Computed values

1. α-cristobalite SiO2(101) with 4.9 single silanols per nm², reaction O-BCl(OH)* + H2O → O-B(OH)2* + HCl (co-reactant's ligand exchange; following O-H* + BCl3 → O-BCl2* + HCl and then O-BCl2* + H2O → O-BCl(OH)* + HCl; the grafted B is bonded to one O of the surface), 1.63 nm² cell: RPBE//r²SCAN+rVV10 (remark: r2SCAN+rVV10 missed its lab check on barriers) ΔE‡ relative to the adsorbed reactants 0.64 eV, relative energy of the TS (separated reactants = 0) 0.25 eV, reverse activation energy relative to the adsorbed products 0.72 eV, effective activation barrier E_eff (maximum height of any state above any preceding state, desorption included) 0.64 eV
2. Si0.5Ge0.5(100)-(2×1), with one H on each dimer atom, etch step H(g) → H (on its neighbour Ge), with the surface's Ge-Ge parted (the first reaction of H• near the Si-Ge back bond of (*Ge)(*Si)SiH2; once the site has reacted with 1 H2), near the site: one Ge atom starts bonded to Si at 2.39, Ge at 2.43, Ge at 2.44, Ge at 2.45 Å, 1.22 nm² cell: r²SCAN+rVV10 (remark: this method missed its lab check on barriers; another bond may react more easily; no saddle was found; one random arrangement of the alloy; semilocal DFT tends to lower or remove radicals' barriers) activation barrier from the start of the path 0.00 eV
3. H-terminated Si(100)-(2×1) with one H per dimer atom, reaction Si-H* + SiH2(NEt2)2 → Si-NEt2* + SiH3(NEt2) (ligand's swap with surface hydrogen), cell area 1.18 nm²: RPBE//r²SCAN+rVV10 (remark: not checked against measurements; a higher saddle may lie on the way; a lower path may exist; crowded by its periodic images) ΔE‡ relative to the adsorbed reactants 2.02 eV, relative energy of the TS (separated reactants = 0) 2.52 eV, reverse activation energy relative to the adsorbed products 1.73 eV, effective activation barrier E_eff (maximum height of any state above any preceding state, desorption included) 2.52 eV
4. hydroxylated monoclinic ZrO2(-111), with 2.3 terminal OH, 2.3 bridging OH and 2.3 H2O per nm², reaction O-H* + Ti(NMe2)4 → O-Ti(NMe2)3* + HNMe2 (first ligand exchange), 1.33 nm² cell: r²SCAN+rVV10 (remark: this method missed its lab check on barriers; a barrierless path may exist; a lower path may exist) activation energy with respect to the adsorbed reactant 0.19 eV, saddle-point energy relative to the separated reactants -0.82 eV, reverse activation energy from the adsorbed products 0.58 eV, ΔE‡_overall, largest rise from any state to a subsequent one, desorption step included 0.19 eV
5. β-Si3N4(0001) with 6.0 Si-H and 6.0 NH per nm², etch step (*N)2(*NH)SiH + HF(g) + HF(g) → (*N)(*NH)SiHF + *NH + HF(g) (HF breaking the Si-N back bond (to *N), with a second HF as the proton's relay), 1.50 nm² cell: HSE06-D3(BJ)//r²SCAN+rVV10 with a CCSD(T) cluster correction (remark: r2SCAN+rVV10 missed its lab check on barriers) reaction barrier measured from the adsorbed initial state 0.90 eV, relative TS energy (separated reactants = 0) 0.08 eV, reverse activation energy relative to the adsorbed products 0.34 eV
6. bare RuO2(110), reaction MeOH → OMe* + H* (dissociative adsorption), 1.18 nm² cell: rev-vdW-DF2//r²SCAN+rVV10 (remark: r2SCAN+rVV10 missed its lab check on barriers; its electronic state is in doubt; r2SCAN+rVV10's magnetism here may be an artefact) activation energy with respect to the adsorbed reactant 0.06 eV, saddle-point energy relative to the separated reactants -1.47 eV, ΔE‡_rev 0.19 eV
7. H/Ge(110) surface, H-covered everywhere but the reaction site, reaction SnH3* + H* → SnH2* + H2(g) (elimination from an adsorbed fragment; the group's H leaves with the other site's H) at two bonded surface atoms (Ge-SnH3 and Ge-H), 1.36 nm² supercell: HSE06-D3(BJ)//r²SCAN+rVV10 with a ωB97M-V cluster correction (remark: not checked against measurements) activation energy Ea 1.84 eV, reverse activation energy from the adsorbed products 0.53 eV
8. GaN(10-10) with every surface Ga capped by one NH2 and every surface N by one H, reaction N-GaMe2* + N → N-GaMe(CH2)* + NH (hydrogen abstraction by a radical; following N-H* + GaMe3 → N-GaMe2* + CH4; the grafted Ga is bonded to one N and one NH2 of the surface), cell area 0.99 nm²: RPBE//r²SCAN+rVV10 (remark: not checked against measurements) ΔE‡ relative to the adsorbed reactants 0.67 eV, relative energy of the TS (separated reactants = 0) 0.70 eV, reverse activation energy relative to the adsorbed products 0.10 eV, effective activation barrier E_eff (maximum height of any state above any preceding state, desorption included) 0.70 eV